Calculated properties

| Crystal | Space group | Theory | Result |
|---|---|---|---|
| AuFe2Br8 | #12 | r2SCAN+U+rVV10 | splitting between the top valence band and the next same-spin band 0.03 eV |
| Mn3Sc3Se8 | R-3m | r²SCAN | splitting between the top valence band and the next same-spin band 0.00 eV |
| WMg2Li3O6 | #12 | r2SCAN+U | splitting between the top valence band and the next same-spin band 2.21 eV |
| ordered Rb1.5Li0.5MnBr4 | #164 | r2SCAN+U+rVV10 | splitting between the top valence band and the next same-spin band 0.00 eV |
| ScIn2VO6 | R3 | r2SCAN+U | splitting between the top valence band and the next same-spin band 0.03 eV |
| NiCuRb2Cl6 | #139 | r2SCAN+U | splitting between the top valence band and the next same-spin band 0.07 eV |
| ordered RbGdTe0.5S1.5 | #156 | r2SCAN+rVV10 | splitting between the top valence band and the next same-spin band 0.00 eV |
| Ra3Cm2MoO9 | P-3m1 | r²SCAN | splitting between the top valence band and the next same-spin band 0.00 eV |
| Pt3NiO6 | #65 | r2SCAN+U | splitting between the top valence band and the next same-spin band 1.11 eV |
| SnMnZnCuSe4 | #82 | r2SCAN+rVV10 | splitting between the top valence band and the next same-spin band 0.71 eV |
| Mn6O5F7 | #1 | r2SCAN+U | splitting between the top valence band and the next same-spin band 0.22 eV |
| FeSi64 | #215 | r²SCAN | splitting between the top valence band and the next same-spin band 0.00 eV |
| cubic Ni3B7O13Cl boracite | - | r2SCAN+U | splitting between the top valence band and the next same-spin band 0.00 eV |
| C6H16Cl4CoN2 | #15 | r2SCAN+rVV10 | splitting between the top valence band and the next same-spin band 0.00 eV; E_VBM − E_VBM(opposite spin) 0.86 eV |
| Sr3Al2NpO9 | P-3m1 | r²SCAN | splitting between the top valence band and the next same-spin band 0.06 eV |
| NiO4F2 | #29 | r2SCAN+rVV10 | splitting between the top valence band and the next same-spin band 0.00 eV |
| Na2MnGe2Se6 | I4/mcm | r2SCAN+rVV10 | splitting between the top valence band and the next same-spin band 0.00 eV |
| RhNiRbS3 | #11 | r²SCAN | splitting between the top valence band and the next same-spin band 0.11 eV |
| RuFeO4 | #14 | r2SCAN+U | splitting between the top valence band and the next same-spin band 0.22 eV |
| Li3CeY2Te6 | C2/m | r2SCAN+rVV10 | splitting between the top valence band and the next same-spin band 0.61 eV; E_VBM − E_VBM(opposite spin) 0.56 eV |
| Pb2PtPuO6 | C2/m | r²SCAN | splitting between the top valence band and the next same-spin band 0.19 eV |
| VPuKCl6 | #163 | r2SCAN+U+rVV10 | splitting between the top valence band and the next same-spin band 0.00 eV; E_VBM − E_VBM(opposite spin) 2.63 eV |
| SrCuTeO6 | P312 | r²SCAN | splitting between the top valence band and the next same-spin band 0.45 eV |
| V2Ga4O9 | #165 | r2SCAN+U | splitting between the top valence band and the next same-spin band 0.00 eV |
| Tl2RuCl2F4 | P-1 | r²SCAN | splitting between the top valence band and the next same-spin band 0.12 eV |
| Li2CoC2O6 | #14 | r2SCAN+U | splitting between the top valence band and the next same-spin band 0.10 eV |
| Fe3OF5 | #1 | r2SCAN+U | splitting between the top valence band and the next same-spin band 0.12 eV; E_VBM − E_VBM(opposite spin) 0.04 eV |
| UNd2K2S6 | #12 | r2SCAN+rVV10 | splitting between the top valence band and the next same-spin band 0.05 eV |
| EuK2GeSe5 | #14 | r2SCAN+rVV10 | splitting between the top valence band and the next same-spin band 0.00 eV; E_VBM − E_VBM(opposite spin) 1.89 eV |
| PuPbNa2Se4 | #10 | r2SCAN+rVV10 | splitting between the top valence band and the next same-spin band 0.02 eV |
| Cs2RhU3O12 | R-3m | r²SCAN | splitting between the top valence band and the next same-spin band 0.00 eV |
| NbDyEu2O6 | #87 | r²SCAN | splitting between the top valence band and the next same-spin band 0.00 eV |